First-principles data

the reaction Ru(dmpd)2* → Ru(CH3C(CH)CHC(CH2)CH3)(dmpd)* + H* on Ru(0001) precovered with 10.1 H per nm², 1.59 nm² cell, dmpd: 2,4-dimethylpentadienyl
functional: optB88-vdW//rev-vdW-DF2
remark: the same calculation in rev-vdW-DF2 missed its lab check on clean surfaces' barriers; the search may have missed a lower arrangement of the layer
E_TS − E_IS, with the adsorbed reactant as initial state: 0.37 eV
transition-state energy relative to that on the clean surface, both referenced to the gas phase: 0.33 eV

the reaction CH2CH* → CH2C* + H* on Rh(100)
functional: RPBE//rev-vdW-DF2
E_TS − E_IS, with the adsorbed reactant as initial state: 0.41 eV

reaction MoO2(acac)2* → MoO2(acac)* + acac* on Mo(321) precovered with 5.4 CH3 per nm², 1.67 nm² cell, acac: acetylacetonate
functional: rev-vdW-DF2
remark: this method missed its lab check on clean surfaces' barriers; the layer rearranges into a higher form than its reference, and a lower one may exist; the barrier may be far too high, as the path may not begin at the reactant's lowest pose; the search may have missed a lower arrangement of the layer; DFT didn't follow the whole path
E_TS − E_IS, with the adsorbed reactant as initial state: 1.39 eV

SiF2(a) → SiF(a) + F(a) on the Ir(100) facet
functional: r2SCAN+rVV10//rev-vdW-DF2
remark: the same calculation in rev-vdW-DF2 missed its lab check
E_TS − E_IS, with the adsorbed reactant as initial state: 0.89 eV
saddle-point energy with respect to the gaseous reactant: -3.11 eV